Computed values

Calculations on ordered Cd0.25Zn0.75S0.75Se0.25 (space group No. 25) with r2SCAN+D3(BJ) yield a calculated direct band gap of 2.021 eV.